Ag3CdHg2P3S12 (space group C2) by DFT-HSE06 → ΔH_mix relative to AgHgPS4 (I-4) and AgCdPS4 (I-4) -0.032 meV atom⁻¹